{"formula": "bcc molybdenum (111)", "case": "8.1 Å slab", "xc": "DFT-r2SCAN", "work function φ [eV]": 4.04, "experimental value": "work function 4.3 eV (single crystal, (111) face, thermionic emission)"}